DFT results

compound, space group, case, method, remark, result
Sr8PtAu, C2/m, -, PET-OMat-S (machine-learned potential), -, Hill shear modulus 7.26 GPa; aggregate Young's modulus Y (VRH) 18.60 GPa; largest normal-mode wavenumber at the simulation cell's Brillouin-zone center 125.7 cm⁻¹; mixing energy relative to Sr4Pt and Sr4Au in the P2/m structure -1.551 meV atom⁻¹; Poisson's ratio (Hill) 0.281; polycrystalline P-wave velocity 2.492 km/s
Ba2Sr2SSe3, Pmmm, -, r²SCAN+D3(BJ)-ATM, -, hole effective mass m_h* harmonically averaged over directions 0.528 m0; largest normal-mode wavenumber at the simulation cell's Brillouin-zone center 217.3 cm⁻¹; mixing energy relative to Ba4SSe3 and Sr4SSe3 in the Pmmm structure 27.44 meV atom⁻¹
TiCuAl4, P4/mmm, -, r²SCAN+SOC, -, DOS within ~0.2 eV of E_F 0.573 states/eV per atom
Mg2LiAg, Fm-3m, -, BEEF-vdW, -, DOS within ~0.2 eV of E_F 0.348 states/eV per atom; average v_F 10.25 10⁵ m/s
Sr2SbSnAs, P2_1/m, -, rMS-RPBEl, -, effective mass of electrons 0.19 m0
V2Fe3Al, P4/mmm, -, WC, doubtful: it includes the strain energy of another functional's geometry, enthalpy of formation -0.3 eV atom⁻¹
Sc2VMoGa2, P-4m2, -, DFT-PBEsol, -, DOS within ~0.2 eV of E_F 0.983 states/eV per atom; spin polarisation of the electronic states near the Fermi level 11.07 %
Ti4Ir, I4/m, -, TM, -, atomic volume 16 A^3/atom
Na2ScSbS4, P2/m, -, DFT-PBEsol, -, enthalpy of formation -1.2 eV atom⁻¹
HfMoNiSi2, I-4m2, -, r²SCAN+rVV10, -, enthalpy of formation -0.4 eV atom⁻¹
MoRu3Cu2, P4/mmm, -, DFT-r2SCAN, -, crystallographic density D_x 10.92 g/cm3; mean nearest-neighbour distance 2.615 Å; a-axis length 2.724 Å; c 10.78 Å; mean Ru-site bond distance (CN = 12) 2.665 Å
K2ThCu2S4, C2/m, +1.5% (100) biaxial strain, DFT-PBEsol, -, lowest zone-center optical phonon frequency (negative if imaginary) 66.17 cm⁻¹
Ti3AlC, Pm-3m, "+2.4% biaxial strain in the (001) plane, other dimensions held", DFT-HSE06, -, lowest zone-center optical phonon frequency (negative if imaginary) 196.1 cm⁻¹
Ti3N2, R-3c, -, DFT-PBEsol, -, DOS within ~0.2 eV of E_F 0.414 states/eV per atom
NiInCu2, I-4m2, -, DFT-HSE06, without LO-TO splitting, highest optical phonon frequency at Γ 217 cm⁻¹
ordered Rb0.5Li0.5Br, Immm, -, DFT-r2SCAN, -, longest Br bond length in the first coordination shell 2.572 Å